the dissociation of adsorbed CH3CH2CH into adsorbed CH3CH2C and H on the Co/Si-terminated CoSi(100) surface was studied in harmonic transition-state theory on RPBE//rev-vdW-DF2, where its log10(k_1/s⁻¹), forward step, T = 200 °C equals 5.4, its log10(k_1/s⁻¹), forward step, T = 300 °C equals 6.8, its log10(k_1/s⁻¹), forward step, T = 400 °C equals 7.8 and its log10 k_b (s⁻¹ per site, unit coverages) at 300 °C equals 10.8.
Within HSE06 (relaxed in HSE06), a substitutional fluorine impurity (F_O) in low-density (4.75 g cm⁻³) amorphous InGaZnO4 (O site with d(O–Ga) = 1.82 Å and d(O–In) = 2.07, 2.17 Å in the defect-free cell, ε_F at CBM, μ = ½E(F2) and ½E(O2)) (remark: a learned potential made the glass; not checked against measurements; one site in one model) is found to have a charged-state formation energy (q = +1) of -0.42 eV and a charged-state formation energy (q = -1) of -0.65 eV.
the reaction O2* → 2 O* on Ru(0001) precovered with 2.0 tmm per nm² (1.02 nm² cell, tmm: trimethylenemethane) was studied in rev-vdW-DF2 (remark: this method missed its lab check on clean surfaces' barriers; no saddle, as the path falls straight to the products; the top lies below the separated reactants or products), where its peak energy of the proposed pathway relative to the adsorbed products at infinite separation equals 3.48 eV.
The reaction O-SiH(NMe2)2* + H2O2 → O-Si(NMe2)2(OH)* + H2O (oxidant's insertion; following O-H* + SiH(NMe2)3 → O-SiH(NMe2)2* + HNMe2; the grafted Si is bonded to one O of the surface) on α-cristobalite SiO2(101) with 4.9 Q3 silanols (single Si-OH) per nm² (1.63 nm² surface cell) was studied in ωB97M-V//r2SCAN+rVV10 (remark: not checked against measurements), where its activation energy with respect to the adsorbed reactant equals 1.60 eV, its transition state energy with respect to the isolated reactants equals 0.86 eV and its reverse reaction barrier relative to the adsorbed product state equals 6.25 eV.
A surface Si atom (bonded to 4 Si; 1.8 Å below the surface's top heavy atom; one of 9 alike) of bare Si(111), with adatoms and rest atoms (2×2) was studied in r2SCAN+rVV10 (remark: the real surface's full reconstruction is left out), where its minimum bond distance r_min(Si–Si) equals 2.35 Å and its longest Si-Si bond distance equals 2.41 Å.
The (102) surface plane of RhSi (rhodium silicide) (space group Pnma, No. 62) (outer planes as cut: Si/Rh/Si/RhSi at depths of 0.0/0.3/0.4/0.8 Å, axes: 5.6 × 3.1 × 6.4 Å) was studied in RPBE//rev-vdW-DF2 (remark: not checked against measurements), where its work function Φ equals 4.61 eV.
Within a collision-limit estimate on r2SCAN-D4//PBE0-D3(BJ), the gas-phase reaction AlHBr2 → AlHBr + Br (remark: not checked against measurements) is found to have a maximum possible log10 k∞ at 200 °C, k∞ in s⁻¹ of -28.9, a maximum possible log10 k∞ at 300 °C, k∞ in s⁻¹ of -20.9 and a maximum possible log10 k∞ at 400 °C, k∞ in s⁻¹ of -15.4.
the gas-phase abstraction Ni(acac)2 + Cl → Ni(CH3C(O)CHC(CH2)O)(acac) + HCl (acac: acetylacetonate) was studied in PW6B95-D3(BJ)//ωB97X-D3(BJ) (remark: the same calculation in ωB97M-V missed its lab check on activation energies; a ground state's spin is unsure), where its ΔH_act at 298 K (quartet PES, separated reactants as zero) equals -28.1 kJ mol⁻¹.
the Σ19 (532)[-111] symmetric tilt grain boundary in CsCl-type RuAl was studied in LAK + Landauer transport (remark: the same calculation in r2SCAN missed its lab check on pure metals' clean boundaries), where its resistance-area product equals 0.892 fΩ m², its 1 − T̄ (T̄ = mean electron transmission probability) equals 54.9 % and its Landauer conductance per unit cross-sectional area equals 0.6152 ×10¹⁵ S/m².
the reaction SiHOH* → OH* + SiH* on Mo(321) was studied in rev-vdW-DF2 (remark: this method missed its lab check; further bonds break past the saddle), where its reaction barrier measured from the adsorbed reactant equals 0.21 eV.
Within DFT-r2SCAN, rock salt AlN with Zn on 16.7% of the cation sites and Hf on 16.7% of the cation sites (stress-free, one quasi-random Al32Zn8Hf8N48 cell) (remark: the same calculation in r2SCAN+rVV10 missed its lab check) is found to have an energy relative to the wurtzite-type (B4) structure of 293.8 meV per formula unit.
adsorbed cyclo[C(CH3)(SiI2)CHCHCHCH] on the Si-terminated PtSi(011) surface (axes b < a < c) was studied in RPBE//rev-vdW-DF2 (remark: the same calculation in rev-vdW-DF2 missed its lab check), where its formation energy (gas-phase reference states: CH4, SiH4, HI, H2) equals 5.49 eV.
amorphous 5:1:3 indium-gallium-zinc oxide (undefected host, quenched structure no. 4) was studied in LAK ΔSCF on r2SCAN geometries (remark: such values missed their lab check; a learned potential made the glass), where its offset of the average oxygen 1s minus indium 3d binding-energy difference from the crystalline In2O3 value equals 0.08 eV, its Δ[E_B(O 1s) − E_B(Ga 2p)] (mean binding energies, relative to crystalline β-Ga2O3) equals -0.42 eV and its offset of the average oxygen 1s minus zinc 2p binding-energy difference from the crystalline ZnO value equals -0.50 eV.
polar orthorhombic ZrO2 (space group 29) with a cation-site Ce fraction of 6.25% (lattice-matched to the polar phase's (111) plane under -3% biaxial strain, own minimum-energy orientation, cation disorder from a single Zr30Ce2O64 SQS) was studied in r2SCAN+rVV10, where its mean atomic charge of Ce from Bader analysis equals 2.41 e, its mean atomic charge of Zr from Bader analysis equals 2.68 e and its mean atomic charge of O from Bader analysis equals -1.33 e.
Co on Mo's site in Mo3Si (space group Pm-3n) was studied in RPBE + defect scattering theory (remark: not checked against measurements; it's magnetic in only some functionals), where its dρ_0/dc (c → 0) equals 19.6 μΩ cm per at.%.
an O vacancy with added H near the interface of amorphous HfO2 on amorphous InGa3Zn2O8 (0.7 Å into the amorphous InGa3Zn2O8 from interface 1) was studied in DFT-r2SCAN (remark: one site in one model; shallow levels aren't counted; the passivant doesn't stay bonded at the defect; its depth differs with its charge), where its thermodynamically stable charge state for all Fermi levels in the gap of amorphous InGa3Zn2O8 equals 3 e.
the dissociation step Mo(OH)Cl2(ad) → MoCl2(ad) + OH(ad) on β-Mo2N(001) with mixed Mo/N termination was studied in harmonic transition-state theory on RPBE//rev-vdW-DF2, where its log10(k_1/s⁻¹), forward step, T = 200 °C equals 7.4, its log10(k_1/s⁻¹), forward step, T = 300 °C equals 8.4, its log10(k_1/s⁻¹), forward step, T = 400 °C equals 9.1 and its log10 k_b (s⁻¹ per site, unit coverages) at 300 °C equals 10.2.
C on Si's site in NiSi2 (space group Fm-3m) was studied in DFT-PBEsol (remark: not checked against measurements), where its one third of the trace of the isotropic elastic dipole tensor, Tr(P)/3 (positive if the defect expands the lattice) equals -7.9 eV.
Within DFT-r2SCAN, the (111) ISF in zb-Ga0.667In0.333As (random alloy) (neglecting segregation) is found to have a dilation normal to the fault plane of 0.028 Å.
A Zn atom (with a share of the trapped electrons; neighbours O at 1.98, 1.99 and 2.00 Å; nearest metal In at 2.60 Å; 2.25 Å from the defect) at interstitial H (charge -1; as a hydroxyl; nearest metals Zn at 2.3 Å, Zn at 2.3 Å, Zn at 2.6 Å, Zn at 2.7 Å and Zn at 2.9 Å) in indium zinc oxide (amorphous, 1 In per 5 Zn) was studied in r2SCAN ΔSCF (remark: not checked against measurements; a learned potential made the glass; it may ionize in a larger cell; metals trap two of the electrons, and in HSE06 such forms are almost never as stable as charge +1; without the cell's charged background, about 0.2 eV higher per unit of positive charge), where its Zn 2p XPS binding energy shift vs. the mean over Zn atoms in the defect-free film equals -0.22 eV.
Within ωB97M-V//r2SCAN+rVV10, SiMe3(NMe2) adsorbed on fluorinated bixbyite In2O3(111), with 3.4 bridging F per nm² (molecular adsorption, coverage 0.56 nm⁻²) (remark: not checked against measurements) is found to have an energy of adsorption, negative when adsorption is favorable of -1.41 eV.
Within r2SCAN+rVV10//rev-vdW-DF2, SiCl4 adsorbed on Ni/Si-terminated NiSi(010) (axes b < a < c) (remark: the same calculation in rev-vdW-DF2 missed its lab check on binding energies) is found to have a free energy of adsorption with harmonic vibrational contributions at 200 °C and 10 Pa of 0.71 eV, a free energy of adsorption with harmonic vibrational contributions at 300 °C and 10 Pa of 0.94 eV and a free energy of adsorption with harmonic vibrational contributions at 400 °C and 10 Pa of 1.17 eV.
Within r2SCAN+rVV10, an unsupported (10-10) nanosheet of 6 cation layers taken from the wurtzite polymorph of AlN (P6_3mc) (2×1 supercell, 2 HCl adsorbed on each surface per 31 Å² cell) (remark: not checked against measurements) is found to have a ⟨d_bond⟩ in cation layer 1 from the surface (both faces averaged) of 1.920 Å, a ⟨d_bond⟩ in cation layer 2 from the surface (both faces averaged) of 1.888 Å and a ⟨d_bond⟩ in cation layer 3 from the surface (both faces averaged) of 1.888 Å.
a shorted capacitor of wurtzite AlN (0001) between Si-ended NiSi2(111) electrodes (8 cation planes thick, fluorite-type NiSi2 strained to fit the film, abrupt single-domain model) was studied in r2SCAN+rVV10 (remark: not checked against measurements), where its mean out-of-plane polar cation–anion off-centring in the bulk material equals 0.59 Å.
a Pca2_1 Hf0.5Zr0.5O2 (111) slab in vacuum (3 cation layers) ((1×2) slab polarized along c, alternating planes of hafnium and zirconium, 1 O²⁻ per 91 Å² cell taken from the negative face and placed on the positive face) was studied in r2SCAN+rVV10 (remark: the same calculation in HSE06 missed its lab check; the k-mesh can miss a band edge), where its IE from the bulk valence band edge (P⁺ face) equals 7.32 eV and its ionization energy from the bulk VBM at the negative polar surface equals 7.16 eV.
Within r2SCAN+rVV10, the reaction O-H* + Hf(NMe2)4 → O-Hf(NMe2)3* + HNMe2 (Hf(NMe2)4 = tetrakis(dimethylamido)hafnium) at a full inhibitor layer of aniline (bound by aniline + OH* → C6H6N* + H2O; 4.2 per nm²), less one molecule per cell, on amorphous HfO2 with 6.7 OH per nm² (1.19 nm² cell) (remark: a surface atom is drawn up, over an unknown barrier; an unconfirmed saddle; one patch of a glass that a learned potential made) is found to have a Bader charge of the reacting O atom at the transition state of -1.30 e, a Bader charge of the reacting H atom at the transition state of 0.58 e, a Bader charge of the reacting Hf atom at the transition state of 2.45 e and a Bader charge of the reacting N atom at the transition state of -1.27 e.
the gas-phase reaction Pt(CO)3(PF3) → Pt(CO)3 + PF3 was studied in ωB97M-V//PBE0-D3(BJ) (remark: not checked against measurements), where its bond dissociation enthalpy at 298 K equals 75.1 kJ mol⁻¹, its ΔG (298 K, 1 bar) equals 25 kJ mol⁻¹, its ΔG (500 K, 1 bar) equals -11 kJ mol⁻¹ and its ΔG (700 K, 1 bar) equals -46 kJ mol⁻¹.
Within HSE06 (partly with r2SCAN force constants) + T-matrix, the point defect Co_Si in zinc-blende SiC (in the q = +1 charge state) (remark: not checked against measurements; the defect's scattering is probably a little low; a weak resonance can come from the cell's size; from a small supercell, whose images affect the defect strongly) is found to have a resonance frequency for phonon scattering of 6.6 THz.
monolayer WS2 on bilayer MoS2 with the bottom-to-top stacking sequence AbA BaB AcA (site letters run upward, cations lowercase and anions uppercase, layers constrained to equal in-plane lattice constants) was studied in HSE06 on r2SCAN+rVV10 geometries (remark: not checked against measurements), where its contribution of layer 2 from the bottom to the conduction band minimum equals 100 % and its contribution of layer 3 from the bottom to the conduction band minimum equals 0.00 %.
gaseous AlF2Cl (name: chlorodifluoroaluminium) was studied in ωB97M-V without VV10//ωB97X-D3(BJ), where its permanent dipole moment (PDM) equals 0.51 D.
the transition state in the aqueous oxidation of the Ge-Ge bond of Ge(GeH3)(SiH3)(OH)-GeH3 (a cluster model of SiGe) by HO2⁻ (3 further explicit waters, etchant at 1 mol/L, one-step oxidation; at this point: 2 Ge-O bonds form, Ge-Ge breaks, O-O breaks and H transfer) was studied in B3LYP-D4/C-PCM, where its Ge–Ge(leaving group) distance equals 2.644 Å, its magnitude of the imaginary wavenumber equals 488 1/cm, its bond-forming Ge–O distance equals 1.914 Å and its ∠(forming bond, bond to LG) equals 64 deg.
A Ga atom (bonded to 4 O at 1.82 to 1.84 Å) in amorphous In-Ga-Zn oxide (In:Ga:Zn = 1:3:2) (defect-free, quenched sample 5) was studied in HSE06 on r2SCAN geometries (remark: such values missed their lab check; a learned potential made the glass), where its ⁷¹Ga quadrupole coupling constant (C_Q) equals 6.4 MHz.